According to HSE06 with spin–orbit coupling, holes in Zr<sub>2</sub>TiNi<sub>3</sub>PdAs<sub>4</sub> [#6] has a 900 K Seebeck coefficient when doped to 1e+18 carriers per cubic centimeter of -12 μV K⁻¹, a 900 K Seebeck coefficient when doped to 1e+19 carriers per cubic centimeter of -12 μV K⁻¹, a 900 K Seebeck coefficient when doped to 1e+20 carriers per cubic centimeter of -5 μV K⁻¹ and a 900 K Seebeck coefficient when doped to 1e+21 carriers per cubic centimeter of 32 μV K⁻¹. At the r2SCAN with spin–orbit coupling level, holes in LiSrN [P42/mmc] (remark: The undoped crystal's own electrons and holes change the coefficient by 10 μV/K or more up to 10¹⁸ per cm³ at 600 K and up to 10¹⁹ at 900 K, and the second set's often at heavier doping and lower temperature too. Those values, of which some even have their sign reversed, hang on the gap, and on giving electrons and holes the same relaxation time. r2SCAN usually makes a gap too narrow. HSE06 gives these bands a gap of 1.14 eV) shows a 900 K Seebeck coefficient when doped to 1e+18 carriers per cubic centimeter of -216 μV K⁻¹, a 900 K Seebeck coefficient when doped to 1e+19 carriers per cubic centimeter of 363 μV K⁻¹, a 900 K Seebeck coefficient when doped to 1e+20 carriers per cubic centimeter of 328 μV K⁻¹ and a 900 K Seebeck coefficient when doped to 1e+21 carriers per cubic centimeter of 154 μV K⁻¹. At the r2SCAN with spin–orbit coupling level, conduction electrons in Mg<sub>3</sub>Si<sub>9</sub>B<sub>36</sub>C [#160] shows a 900 K Seebeck coefficient when doped to 1e+18 carriers per cubic centimeter of -628 μV K⁻¹, a 900 K Seebeck coefficient when doped to 1e+19 carriers per cubic centimeter of -440 μV K⁻¹, a 900 K Seebeck coefficient when doped to 1e+20 carriers per cubic centimeter of -248 μV K⁻¹ and a 900 K Seebeck coefficient when doped to 1e+21 carriers per cubic centimeter of -96 μV K⁻¹. According to r2SCAN with spin–orbit coupling, conduction electrons in barium calcium aluminum oxide BaCaAl<sub>4</sub>O<sub>8</sub> [#44] has a 900 K Seebeck coefficient when doped to 1e+18 carriers per cubic centimeter of -526 μV K⁻¹, a 900 K Seebeck coefficient when doped to 1e+19 carriers per cubic centimeter of -329 μV K⁻¹ and a 900 K Seebeck coefficient when doped to 1e+20 carriers per cubic centimeter of -149 μV K⁻¹. According to HSE06 hybrid DFT, conduction electrons in PrBi<sub>2</sub>O<sub>4</sub>Cl [#123] has a 900 K Seebeck coefficient when doped to 1e+18 carriers per cubic centimeter of -492 μV K⁻¹, a 900 K Seebeck coefficient when doped to 1e+19 carriers per cubic centimeter of -296 μV K⁻¹ and a 900 K Seebeck coefficient when doped to 1e+20 carriers per cubic centimeter of -125 μV K⁻¹. At the HSE06 with spin–orbit coupling level, holes in Sr-Pb compound Sr<sub>2</sub>Pb [#62] shows a 900 K Seebeck coefficient when doped to 1e+18 carriers per cubic centimeter of -120 μV K⁻¹, a 900 K Seebeck coefficient when doped to 1e+19 carriers per cubic centimeter of -24 μV K⁻¹, a 900 K Seebeck coefficient when doped to 1e+20 carriers per cubic centimeter of 179 μV K⁻¹ and a 900 K Seebeck coefficient when doped to 1e+21 carriers per cubic centimeter of 69 μV K⁻¹. At the HSE06 with spin–orbit coupling level, holes in lead tin telluride PbSn<sub>3</sub>Te<sub>4</sub> [#221] shows a 900 K Seebeck coefficient when doped to 1e+18 carriers per cubic centimeter of 76 μV K⁻¹, a 900 K Seebeck coefficient when doped to 1e+19 carriers per cubic centimeter of 101 μV K⁻¹, a 900 K Seebeck coefficient when doped to 1e+20 carriers per cubic centimeter of 183 μV K⁻¹ and a 900 K Seebeck coefficient when doped to 1e+21 carriers per cubic centimeter of 89 μV K⁻¹. According to HSE06 with spin–orbit coupling, holes in sodium gallium fluoride Na<sub>3</sub>GaF<sub>6</sub> [#14] (remark: The holes are so heavy that they may hop rather than move in bands, which the calculation assumes) has a 900 K Seebeck coefficient when doped to 1e+18 carriers per cubic centimeter of 965 μV K⁻¹, a 900 K Seebeck coefficient when doped to 1e+19 carriers per cubic centimeter of 767 μV K⁻¹, a 900 K Seebeck coefficient when doped to 1e+20 carriers per cubic centimeter of 569 μV K⁻¹ and a 900 K Seebeck coefficient when doped to 1e+21 carriers per cubic centimeter of 371 μV K⁻¹. At the HSE06 with spin–orbit coupling level, holes in Ca<sub>3</sub>(BO<sub>3</sub>)As [#194] shows a 900 K Seebeck coefficient when doped to 1e+18 carriers per cubic centimeter of 819 μV K⁻¹, a 900 K Seebeck coefficient when doped to 1e+19 carriers per cubic centimeter of 621 μV K⁻¹, a 900 K Seebeck coefficient when doped to 1e+20 carriers per cubic centimeter of 425 μV K⁻¹ and a 900 K Seebeck coefficient when doped to 1e+21 carriers per cubic centimeter of 240 μV K⁻¹. At the r2SCAN with spin–orbit coupling level, conduction electrons in strontium bismuth fluoride Sr<sub>5</sub>Bi<sub>3</sub>F [#140] (remark: The undoped crystal's own electrons and holes change the coefficient by 10 μV/K or more up to 10¹⁸ per cm³ at 300 K, up to 10¹⁹ at 600 K and up to 10²⁰ at 900 K, and the second set's often at heavier doping and lower temperature too. Those values, of which some even have their sign reversed, hang on the gap, and on giving electrons and holes the same relaxation time. r2SCAN usually makes a gap too narrow. HSE06 gives these bands a gap of 0.01 eV) shows a 900 K Seebeck coefficient when doped to 1e+18 carriers per cubic centimeter of 14 μV K⁻¹, a 900 K Seebeck coefficient when doped to 1e+19 carriers per cubic centimeter of -77 μV K⁻¹, a 900 K Seebeck coefficient when doped to 1e+20 carriers per cubic centimeter of -192 μV K⁻¹ and a 900 K Seebeck coefficient when doped to 1e+21 carriers per cubic centimeter of -78 μV K⁻¹. According to r2SCAN with spin–orbit coupling, conduction electrons in rock salt SnS (remark: The undoped crystal's own electrons and holes change the coefficient by 10 μV/K or more up to 10¹⁹ per cm³ at 300 K, up to 10²⁰ at 600 K and up to 10²⁰ at 900 K, and the second set's often at heavier doping and lower temperature too. Those values hang on the gap, and on giving electrons and holes the same relaxation time. r2SCAN usually makes a gap too narrow. HSE06 gives these bands a gap of 0.15 eV) has a 900 K Seebeck coefficient when doped to 1e+18 carriers per cubic centimeter of -20 μV K⁻¹, a 900 K Seebeck coefficient when doped to 1e+19 carriers per cubic centimeter of -39 μV K⁻¹, a 900 K Seebeck coefficient when doped to 1e+20 carriers per cubic centimeter of -139 μV K⁻¹ and a 900 K Seebeck coefficient when doped to 1e+21 carriers per cubic centimeter of -81 μV K⁻¹. At the HSE06 with spin–orbit coupling level, electrons in AgGa5Se4S4 [P-42m] shows a 900 K Seebeck coefficient when doped to 1e+18 carriers per cubic centimeter of -467 μV K⁻¹, a 900 K Seebeck coefficient when doped to 1e+19 carriers per cubic centimeter of -277 μV K⁻¹ and a 900 K Seebeck coefficient when doped to 1e+20 carriers per cubic centimeter of -145 μV K⁻¹.